We ran MACE-MPA-0 (machine-learned potential) on ScCaSe2(110) in P4/mmm (11.2 Å film) and found that its surface energy σ is 0.34 J/m2.